With r²SCAN+rVV10, we obtain for Pb(AsF6)F (space group P-1) an electric field gradient Vzz at Pb of 27.3 ×10²¹ V/m², a quadrupole asymmetry parameter for lead of 0.78, an electric field gradient Vzz at As of 0.80 ×10²¹ V/m², a quadrupole asymmetry parameter for arsenic of 0.31, an As quadrupolar coupling constant CQ (absolute value) of 6.02 MHz and a frequency of the uppermost As NQR line of 3.06 MHz.

Calculations on SrCmVO4 (space group Aem2) with r²SCAN+U shifted to the HSE06 gap yield a refractive index in the long-wavelength limit of 2.20, an optical permittivity ε_opt of 4.82, a refractive index n (λ = 589 nm) of 2.35, a long-wavelength refractive-index anisotropy of 0.159, a refractive-index anisotropy at 589 nm of 0.332 and a direct absorption onset at α = 1 μm⁻¹ of 2.56 eV.

Calculations on Pd6AgSn (space group P4/mmm) with DFT-r2SCAN yield a nearest-neighbour spacing d(Pd–Pd) of 2.77 Å, a first-neighbor distance r(Pd–Sn) of 2.77 Å and a first-neighbor distance r(Pd–Ag) of 2.80 Å.

Calculations on Ba2GeTe4 (space group Ama2) with r²SCAN+rVV10 yield a Pugh's ductility index (B/G) of 1.97, a longitudinal sound velocity of 2.72 km s⁻¹, a transverse wave speed cT of 1.50 km s⁻¹, a mean acoustic wave velocity of 1.67 km s⁻¹, a θ_Debye of 147 K and a κ_min of 0.28 W/(m·K).